Simulation summary

reactant complex of the gas-phase abstraction Cu(iPr-amd) + OH → Cu(CH3CH(CH2)NC(CH3)NCH(CH3)CH3) + H2O, doublet; iPr-amd: N,N'-diisopropylacetamidinate by PBE0-D3(BJ)//ωB97X-D3(BJ) (remark: not checked against measurements) -> ΔH_298 with respect to the isolated reactants -292.4 kJ mol⁻¹